Calculated properties

rev-vdW-DF2 run on 4H-silicon carbide, started as P63mc finished: energy relative to the R3m phase = 0.58 meV per atom